According to PBEsol, NbRhGe in F4̄3m (+1% axial strain in the [110] direction) (remark: doubtful) has a static ε_r of 31.3. At the MACE-MPA-0 (machine-learned potential) level, AuHg₂GaTe₄ in I4̄2m (remark: without LO-TO splitting) shows an ω_max(Γ) of 159 cm⁻¹. At the PBEsol level, Mg₂Al₃GaO₈ in R3̄m shows a static ε_r of 8.8. According to PET-OMat-S (machine-learned potential), Ru₂AlSi in Fm3̄m (uniaxial ε_[110] = +1%, ε_⊥ = 0) (remark: without LO-TO splitting) has an ω_max(Γ) of 339 cm⁻¹. At the MACE-MPA-0 (machine-learned potential) level, In₂Ga₃As₃Sb₂ in R3m shows a Voigt–Reuss–Hill shear modulus of 21.23 GPa, a VRH-averaged elastic modulus E of 55.33 GPa, a c11 of 78.65 GPa, a c12 of 31.05 GPa, a c13 of 27.17 GPa and a c33 of 93.90 GPa. At the PBEsol level, SiSSe in Cc shows a mean atomic volume of 23.6 Å³ per atom. According to PBEsol, SrBiAsO₆ in P312 ((0001)-plane biaxial strain: +2.4%, cell clamped out of plane) (remark: without LO-TO splitting) has an ω_max(Γ) of 615 cm⁻¹. At the LDA level, ReAg₈ in I4/mmm shows a density of electronic states g(E) within roughly 0.2 eV on either side of the Fermi level of 0.676 states/eV per atom, a spin polarisation near the Fermi level of -10.68 % and a max. atomic spin moment m_s of 1.247 Bohr magnetons. According to PBEsol, Cd2Sn3O8 in C2/m (at 4.5 GPa) has a mean atomic volume of 13.1 Å³ per atom. At the HSE06 level, ordered MgS₀.₈Te₀.₂ in I4̄m2 (biaxial ε_∥ = +0.75%, (001) plane) shows a strain component in the direction normal to (001) of -1.110 %. At the LDA level, Nb₂W in I4/mmm shows a calculated electronic band gap of 0.00 eV. According to HSE06+D3(BJ), N₂SeS₂O₂ in C2/c (under 1.5 GPa pressure) has a minimum optical phonon frequency ω_min at the Γ point (imaginary modes negative) of 38.69 cm⁻¹. According to HSE06, CuAl2-type AgIn₂ (biaxial ε_∥ = -2%, (001) plane) (remark: doubtful: the k-mesh, or the interpolation on it, may be too coarse) has an energy difference ΔE with respect to the unstrained lattice of 3.308 meV atom⁻¹. At the PBEsol level, La₂Pd₂Si in Immm shows a mean atomic volume of 21.5 Å³ per atom. According to HSE06, CoPd₅ in P6̄2m (biaxial ε_∥ = +1.5%, (101̄0) plane) has a calculated electronic band gap of 0.00 eV. According to BLYP, Ca₃Cu₂O₅ in Immm has a calculated electronic band gap of 0.00 eV. At the mBEEF level, ScGaAl₂N₄ in Pmm2 (biaxial ε_∥ = -1%, (001) plane) shows a mean atomic volume of 11.5 Å³ per atom. In the lab, MgGeN2 (Pna21) shows a density of 4.41 g/cm³ (X-ray density, X-ray powder diffraction). At the r²SCAN level, magnesium germanium nitride in R3̄m shows a lattice constant a of 2.960 Å, a c of 14.86 Å, a density of 5.518 g/cm3, a mean NN distance of 2.075 Å, a minimum first-shell distance around Ge of 2.037 Å and a maximum distance from Ge to its first-shell neighbors of 2.037 Å. At the HSE06 level, stannite Ag₂ZnSnTe₄ (remark: doubtful: it includes the strain energy of another functional's geometry) shows a formation energy of -0.31 eV per atom. According to HSE06, CaMg₂P₂O₈ in P3̄ has a formation energy of -2.83 eV per atom. At the PBEsol level, MgZn₅S₄Se₂ in P3m1 (remark: without LO-TO splitting) shows an ω_max(Γ) of 387 cm⁻¹. According to HSE06, Cs₂CaCdP₂ in P4̄m2 has a calculated electronic band gap of 1.71 eV. At the PBEsol level, LaIrGe in P6̄m2 shows a minimum optical phonon frequency ω_min at the Γ point (imaginary modes negative) of 80.81 cm⁻¹. At the Stillinger-Weber (force field) level, CdZn₂S₂Se in C222 (biaxial ε_∥ = +1.5%, (001) plane) (remark: doubtful: it relaxed to a cell whose proportions differ from the given one's by over 8%) shows an energy difference ΔE with respect to the unstrained lattice of 3.555 meV atom⁻¹ and a mean biaxial stress (tension positive) of 1.718 GPa. At the MACE-MPA-0 (machine-learned potential) level, Sc2MnAuC in P4/mmm (at 2 GPa) (remark: not the ground state) shows a minimum optical phonon frequency ω_min at the Γ point (imaginary modes negative) of 61.53 cm⁻¹. At the HSE06 level, InGaAl2N4 in I-42m (-2.4% biaxial strain in the (001) plane) shows a calculated electronic band gap of 3.21 eV. According to MS1, In₂Al₂PSb₃ in Pmm2 (remark: doubtful) has an electron band mass of 0.15 m_0. At the TM level, Na2AlGaSe4 in I-42m shows a mean atomic volume of 22.1 Å³ per atom. At the N12 level, BaHBrCl in Pm shows a formation energy of -1.73 eV per atom. At the HSE06 level, ZrSiC2 in P63mc shows a mean atomic volume of 13.2 Å³ per atom. According to PBEsol, Al₃NAs₂ in I4̄m2 has a calculated E_g^dir of 0.237 eV. At the AM05 level, TaNbPt2 in C2/m (remark: doubtful: it includes the strain energy of another functional's geometry) shows an energy relative to the composition-weighted average of NbPt and TaPt in their Pmma forms of -3.845 meV atom⁻¹.